r2SCAN+rVV10 predicts that RbRuBrCl₆ (P1, no. 1) has a quadrupole coupling size (Ru) of 149 MHz, a highest NQR line (Ru) of 44.5 MHz, a field gradient Vzz (Br) of 118 ×10²¹ V/m², a field gradient's asymmetry (Br) of 0.05, a quadrupole coupling size (Br) of 880 MHz and a highest NQR line (Br) of 440 MHz.
r2SCAN+rVV10 gives KMgSbTe₃ (P2₁/m, no. 11) a quadrupole coupling size (Mg) of 1.86 MHz, a highest NQR line (Mg) of 0.497 MHz, a field gradient Vzz (Sb) of -7.85 ×10²¹ V/m², a field gradient's asymmetry (Sb) of 0.03, a quadrupole coupling size (Sb) of 103 MHz and a highest NQR line (Sb) of 30.9 MHz.
r²SCAN gives CsBiCr₂O₈ (C2/m, no. 12) a quadrupole coupling size (Bi) of 39.8 MHz, a highest NQR line (Bi) of 6.60 MHz, a field gradient Vzz (Cr) of -1.08 ×10²¹ V/m², a field gradient's asymmetry (Cr) of 1, a quadrupole coupling size (Cr) of 3.92 MHz and a highest NQR line (Cr) of 2.26 MHz.
r²SCAN predicts that Zr₃Fe₇ZnAl (R3m, no. 160) has a quadrupole coupling size (Al) of 0.157 MHz and a highest NQR line (Al) of 0.047 MHz.
r²SCAN predicts that LiTaSeS (P6₃mc, no. 186) has a quadrupole coupling size (Ta) of 533 MHz, a highest NQR line (Ta) of 114 MHz, a field gradient Vzz (Se) of -1.68 ×10²¹ V/m², a field gradient's asymmetry (Se) of 0.00, a field gradient Vzz (S) of -1.88 ×10²¹ V/m² and a field gradient's asymmetry (S) of 0.00.
r²SCAN predicts that Ca3In2Ga2 (C2/m) has a quadrupole coupling size (Ga) of 21.5 MHz and a highest NQR line (Ga) of 11.4 MHz.
r²SCAN predicts that Ti₆NbBi (Amm2, no. 38) has a quadrupole coupling size (Bi) of 106 MHz and a highest NQR line (Bi) of 17.4 MHz.
r2SCAN+rVV10 predicts that Cs₄RbK₃H₈ (R3̄m, no. 166) has a quadrupole coupling size (K) of 1.31 MHz and a highest NQR line (K) of 0.674 MHz.
r²SCAN gives Ti₄NiPd (P4/mmm, no. 123) a quadrupole coupling size (Pd) of 85.8 MHz and a highest NQR line (Pd) of 25.7 MHz.
r2SCAN+rVV10 predicts that Rb₂MgThTe₄ (P2/m, no. 10) has a quadrupole coupling size (Th) of 753 MHz and a highest NQR line (Th) of 218 MHz.
r²SCAN predicts that Ni5Ga2Al (I4/mmm) has a quadrupole coupling size (Al) of 0.746 MHz and a highest NQR line (Al) of 0.224 MHz.
r²SCAN gives millerite (NiS) (R3m) a quadrupole coupling size (S) of 0.982 MHz and a highest NQR line (S) of 0.496 MHz.
r2SCAN+rVV10 predicts that CsInH (R3̄m, no. 166) has a quadrupole coupling size (In) of 78.0 MHz, a highest NQR line (In) of 13.0 MHz, a field gradient Vzz (H) of 0.48 ×10²¹ V/m², a field gradient's asymmetry (H) of 0.00, a quadrupole coupling size (H) of 0.033 MHz and a highest NQR line (H) of 0.025 MHz.
r2SCAN+U predicts that CaCoNpO₆ (P3̄1c, no. 163) has a quadrupole coupling size (O) of 3.41 MHz and a highest NQR line (O) of 0.907 MHz.
r²SCAN predicts that TiMn₂Al₅ (I4/mmm, no. 139) has a quadrupole coupling size (Mn) of 30.2 MHz and a highest NQR line (Mn) of 9.06 MHz.
r²SCAN gives ZrCrB₂ (Amm2, no. 38) a quadrupole coupling size (Cr) of 7.65 MHz and a highest NQR line (Cr) of 3.88 MHz.
r²SCAN gives Pt7InGe2Bi2 (I4/mmm) a quadrupole coupling size (Ge) of 42.9 MHz, a highest NQR line (Ge) of 7.15 MHz, a field gradient Vzz (Bi) of -10.1 ×10²¹ V/m², a field gradient's asymmetry (Bi) of 0.00, a quadrupole coupling size (Bi) of 103 MHz and a highest NQR line (Bi) of 17.2 MHz.
r²SCAN predicts that MgPt₅Zn₂ (I4/mmm, no. 139) has a quadrupole coupling size (Zn) of 5.05 MHz and a highest NQR line (Zn) of 1.51 MHz.
r²SCAN gives Sc₆RuAl (I4/mmm, no. 139) a quadrupole coupling size (Al) of 3.25 MHz and a highest NQR line (Al) of 0.975 MHz.
r²SCAN gives CoCrN2 (I-42d) a quadrupole coupling size (Cr) of 5.27 MHz, a highest NQR line (Cr) of 2.64 MHz, a field gradient Vzz (N) of -0.33 ×10²¹ V/m², a field gradient's asymmetry (N) of 0.46, a quadrupole coupling size (N) of 0.161 MHz and a highest NQR line (N) of 0.139 MHz.
r²SCAN predicts that La₂Pd₃GaAs₄ (P4̄m2, no. 115) has a quadrupole coupling size (Ga) of 27.2 MHz and a highest NQR line (Ga) of 13.6 MHz.
r²SCAN gives KCuTiS₃ (P2₁/m, no. 11) a quadrupole coupling size (Cu) of 8.09 MHz, a highest NQR line (Cu) of 4.15 MHz, a field gradient Vzz (Ti) of -2.58 ×10²¹ V/m², a field gradient's asymmetry (Ti) of 0.41, a quadrupole coupling size (Ti) of 15.4 MHz and a highest NQR line (Ti) of 3.24 MHz.
r²SCAN predicts that Sr2ZrF8 (C2/m) has a quadrupole coupling size (Zr) of 55.3 MHz and a highest NQR line (Zr) of 15.4 MHz.
r²SCAN gives LaCo₂SnN (Cmcm, no. 63) a quadrupole coupling size (N) of 0.848 MHz and a highest NQR line (N) of 0.674 MHz.
r2SCAN+rVV10 predicts that GeICl (Pnma, no. 62) has a quadrupole coupling size (I) of 712 MHz, a highest NQR line (I) of 212 MHz, a field gradient Vzz (Cl) of 12.8 ×10²¹ V/m², a field gradient's asymmetry (Cl) of 0.13, a quadrupole coupling size (Cl) of 25.3 MHz and a highest NQR line (Cl) of 12.7 MHz.
r2SCAN+rVV10 gives Cs₂NiWS₄ (Fddd, no. 70) a quadrupole coupling size (S) of 4.94 MHz and a highest NQR line (S) of 2.57 MHz.
r2SCAN+rVV10 predicts that BaHgI4 (I41/amd) has a quadrupole coupling size (I) of 717 MHz and a highest NQR line (I) of 209 MHz.
r²SCAN predicts that Ba₂InGe₂ (P4/mbm, no. 127) has a quadrupole coupling size (In) of 157 MHz, a highest NQR line (In) of 26.2 MHz, a field gradient Vzz (Ge) of -15.5 ×10²¹ V/m², a field gradient's asymmetry (Ge) of 0.51, a quadrupole coupling size (Ge) of 73.6 MHz and a highest NQR line (Ge) of 12.0 MHz.
r²SCAN gives Sc₈MgZr₂ (C2/m, no. 12) a quadrupole coupling size (Zr) of 10.0 MHz and a highest NQR line (Zr) of 2.66 MHz.
r2SCAN+rVV10 gives Co2GeTa4Se12 (C2/m) a quadrupole coupling size (Ge) of 12.3 MHz and a highest NQR line (Ge) of 1.98 MHz.
r²SCAN predicts that La₂NiCu (Amm2, no. 38) has a quadrupole coupling size (Cu) of 26.7 MHz and a highest NQR line (Cu) of 14.5 MHz.
r²SCAN predicts that Ca2Zn2Sn (Immm) has a quadrupole coupling size (Zn) of 3.49 MHz, a highest NQR line (Zn) of 0.998 MHz, a field gradient Vzz (Sn) of -2.59 ×10²¹ V/m² and a field gradient's asymmetry (Sn) of 0.11.